Computed values

| formula | space group | theory | remark | result | experiment |
|---|---|---|---|---|---|
| CoFeTe2 | P-3m1, No. 164 | DFT-r2SCAN | - | near-Fermi-level density of states (DOS, window half-width ≈ 0.4 eV) 0.904 states/eV per atom; maximum phonon frequency at Γ (simulation cell) 225.4 cm^-1; enthalpy of mixing ΔH<sub>mix</sub> from the P63/mmc end members CoTe and FeTe 138.4 meV per atom | - |
| tetragonal V<sub>2</sub>FeW | P4/mmm | OFR2 | - | near-Fermi-level density of states (DOS, window half-width ≈ 0.4 eV) 0.836 states/eV per atom; enthalpy of mixing ΔH<sub>mix</sub> from the Pm-3m end members VW and VFe 48.86 meV per atom | - |
| CaLuCo2Ge2 | C2/m | DFT-r2SCAN | - | near-Fermi-level density of states (DOS, window half-width ≈ 0.4 eV) 0.758 states/eV per atom; maximum phonon frequency at Γ (simulation cell) 244.1 cm^-1 | - |
| hexagonal NbS<sub>2</sub> | P6<sub>3</sub>/mmc | r²SCAN+rVV10 | - | near-Fermi-level density of states (DOS, window half-width ≈ 0.4 eV) 0.582 states/eV per atom | - |
| tetragonal Mn<sub>3</sub>GaN | P4/mmm | optB88-vdW | not the ground state | near-Fermi-level density of states (DOS, window half-width ≈ 0.4 eV) 0.966 states/eV per atom; largest single-site spin moment (m<sub>max</sub>) 1.612 Bohr magnetons | Mn3GaN (cubic, Pm-3m): ordered moment = 2.34 μB (for Mn, 4.2 K) |
| orthorhombic V<sub>3</sub>CrMo | Cmcm | DFT (LDA) | - | near-Fermi-level density of states (DOS, window half-width ≈ 0.4 eV) 1.144 states/eV per atom | - |
| Ti3Ni2Ga | P4/mmm | DFT-r2SCAN | - | near-Fermi-level density of states (DOS, window half-width ≈ 0.4 eV) 0.984 states/eV per atom | - |
| Sc2SeS | R3m | DFT-HSE06 | - | near-Fermi-level density of states (DOS, window half-width ≈ 0.4 eV) 0.211 states/eV per atom | - |
| tetragonal Co<sub>8</sub>Al<sub>3</sub>C | P422 | DFT-PBEsol | - | near-Fermi-level density of states (DOS, window half-width ≈ 0.4 eV) 1.101 states/eV per atom; spin polarization ratio near the Fermi energy -54.84 %; polycrystalline shear modulus in the Voigt-Reuss-Hill approximation 36.24 GPa; VRH Young's modulus 101.0 GPa; second-order elastic constant C<sub>11</sub> 255.0 GPa; second-order elastic constant C<sub>12</sub> 198.9 GPa | - |
| orthorhombic CoPt | Pmma | PBEsol+SOC | not the ground state | near-Fermi-level density of states (DOS, window half-width ≈ 0.4 eV) 1.499 states/eV per atom; largest single-site spin moment (m<sub>max</sub>) 1.870 Bohr magnetons; max. abs. orbital moment on a single atom 0.058 Bohr magnetons | CoPt (CuAuI type, P4/mmm): ordered moment = 1.6 μB (for Co, ordered) |
| monoclinic Hf<sub>2</sub>SnPtSe<sub>8</sub> | P2/m | sX-LDA | - | near-Fermi-level density of states (DOS, window half-width ≈ 0.4 eV) 0.170 states/eV per atom | - |
| tetragonal ZrSc<sub>5</sub>Ru<sub>2</sub>Pt<sub>4</sub> | I4/mmm | rev-vdW-DF2 | - | near-Fermi-level density of states (DOS, window half-width ≈ 0.4 eV) 0.582 states/eV per atom | - |